{"formula": "second TS of aqueous Ge–O bond scission by the HF/H3O⁺ pair in Ge(SiH3)3-OH (a molecular model of SiGe)", "case": "3 further explicit waters, etchant at 1 mol/L, its parts already together, associative path; at this point: H transfer", "xc": "B3LYP-D4/C-PCM", "Ge–O distance to the leaving group [Å]": 2.509, "imaginary frequency magnitude [cm^-1]": 260}